HSE run on near-interfacial V_O in an amorphous HfO2/InGaZn4O7 bilayer, both layers amorphous, 2.7 Å into the amorphous InGaZn4O7 from interface 1 (remark: one site in one model; a metastable level; the glass itself may hold the carrier; this method missed its lab check) finished: ε(+1/0) − E_VBM, a-InGaZn4O7 = 2.18 eV
TASK run on oxygen vacancy with incorporated hydrogen near the interface between amorphous Al2O3 and the amorphous InGaZn4O7 beneath it, 0.2 Å into the amorphous InGaZn4O7 from interface 2 (remark: one site in one model; the passivant doesn't stay bonded at the defect; includes a wider rearrangement of the stack; the same calculation in HSE06 missed its lab check) finished: ε(+3/+1) − E_VBM, a-InGaZn4O7 = 1.87 eV